Computed values

r²SCAN+U shifted to the HSE06 gap predicts that Ba6Ni5O15 (R32) has a zero-frequency electronic refractive index of 2.32, a high-frequency dielectric constant of 5.38, a 589 nm refractive index of 2.50, an optical birefringence (λ → ∞) of 0.198, a birefringence Δn at 589 nm of 0.274 and an energy at which direct absorption first reaches 1 per micrometre of 2.61 eV.
DFT (r2SCAN) gives cubic CdMnCr4Se8 (F-43m) an E_f of -0.9 eV atom⁻¹.
DFT (r2SCAN) gives monoclinic Ca2YNi4Ga2 (C2/m) a computed bandgap of 0.0 eV.
r²SCAN shifted to the HSE06 gap predicts that tetragonal BaCuSi2O6 (I4/mmm) has an energy at which direct absorption first reaches 1 per micrometre of 4.34 eV, a computed E_onset − Eg of 0.03 eV, an energy at which direct absorption first reaches 10 per micrometre of 4.34 eV, a 589 nm absorption coefficient due to k-conserving transitions of 0.00 per μm and a theoretical maximum power conversion efficiency of a 0.5 μm thick solar cell from direct absorption of 0.0 %.
hybrid DFT (HSE06) predicts that tetragonal BaBe2As2 (I4/mmm) has a computed bandgap of 0.7 eV.
r²SCAN+rVV10 predicts that trigonal BaCd2SbAs (P3m1) has an avg. Bader vol. (Ba) of 28.1 Å³, an avg. Bader vol. (Cd) of 23.8 Å³, an avg. Bader vol. (Sb) of 39.2 Å³ and an avg. Bader vol. (As) of 33.5 Å³.
r²SCAN+U predicts that Ba3Ta2VO9 (P-3m1) has a conduction-band effective mass parallel to the ab plane of 0.88 mₑ and a conduction-band effective mass along c of 1.6 mₑ.
DFT (r2SCAN) gives cubic ScIrPdSn (F-43m) a minimum iridium–tin bond distance d_min of 2.81 angstrom, a minimum scandium–iridium bond distance d_min of 2.81 angstrom and a minimum scandium–palladium bond distance d_min of 2.81 angstrom.
r²SCAN+rVV10 predicts that monoclinic CuMg2InSe4 (Cm) has a ⟨q_Bader⟩(Cu) of 0.43 e, a ⟨q_Bader⟩(Mg) of 1.64 e, a ⟨q_Bader⟩(In) of 1.13 e and a ⟨q_Bader⟩(Se) of -1.21 e.
r²SCAN+U predicts that monoclinic La2MgVO6 (P21/c) has an E_f of -3.4 eV atom⁻¹.
r²SCAN+rVV10 gives InSnF3 (P21/m) a ⟨q_Bader⟩(In) of 0.89 e, a ⟨q_Bader⟩(Sn) of 1.56 e and a ⟨q_Bader⟩(F) of -0.81 e.
r²SCAN+U gives tetragonal Fr3WF7 (P4/mbm) a hull distance of 0.0 meV/atom and a density ρ of 6.66 g/cm³.